Computed values

CaMgTi2O6 (R3), Ag substituting for Mg, 1 in 4 by PET-OMat-S (machine-learned potential) → energy of substitution 5.77 eV
Ra2YOsO6 (Fm-3m), Ba substituting for Ra, 1 in 8 by HSE06 (remark: not the ground state; doubtful: it includes the strain energy of another functional's geometry) → energy of substitution -0.40 eV
Mo4 S6 Se4 Ta1 (Cm), phosphorus-for-selenium substitution (PSe) (site 2 of 4), 1 in 8 by r²SCAN+D3(BJ) → energy of substitution 1.34 eV
La2PtAuZn4 (Amm2), Co substituting for Pt, 1 in 4 by r²SCAN+rVV10 → energy of substitution 2.45 eV
As2 Sc1 Y2 (P4/mbm), antimony-for-arsenic substitution (SbAs), 1 in 12 by r²SCAN+SOC (remark: doubtful: it includes the strain energy of another functional's geometry) → energy of substitution 0.98 eV
Ba2 Bi1 O6 Ta1 (R-3), zirconium-for-barium substitution (ZrBa), 1 in 6 by PBEsol → energy of substitution 1.50 eV
Au1 Fe1 Zn1 (P4/nmm), molybdenum-for-iron substitution (MoFe), 1 in 8 by r²SCAN → energy of substitution 0.86 eV
As2 Cd1 (I4_122), lead-for-arsenic substitution (PbAs), 1 in 16 by MACE-MPA-0 (machine-learned potential) → energy of substitution 0.78 eV
Cu4 Hf1 Ir1 (F-43m), cobalt-for-iridium substitution (CoIr), 1 in 4 by HSE06 → energy of substitution 0.58 eV
Cl6 In2 K1 Y1 (R3), cadmium-for-indium substitution (CdIn) (site 2 of 2), 1 in 6 by r²SCAN+rVV10 (remark: doubtful: it relaxed to a cell whose proportions differ from the given one's by over 8%) → energy of substitution 1.14 eV
Mg3 Pt2 Sn2 (P6_3/mmc), copper-for-magnesium substitution (CuMg) (11-fold site), 1 in 18 by r²SCAN → energy of substitution 0.53 eV
Cu1 Hf2 Pd1 (P4/mmm), scandium-for-hafnium substitution (ScHf), 1 in 16 by PBEsol → energy of substitution -0.37 eV
O8 P2 W1 (P-1), sulfur-for-oxygen substitution (SO) (site 4 of 6), 1 in 32 by r²SCAN+rVV10 → energy of substitution 4.14 eV
MgCd5Se6 (R3), S substituting for Se (site 2 of 4), 1 in 12 by PET-OMat-S (machine-learned potential) → energy of substitution -0.04 eV
L12 Fe3Ge, scandium-for-iron substitution (ScFe), 1 in 24 by r²SCAN+rVV10 (remark: doubtful: it includes the strain energy of another functional's geometry) → energy of substitution -0.25 eV
V5Se4 (I4/m), Au substituting for V (12-fold site), 1 in 15 by r²SCAN → energy of substitution 2.61 eV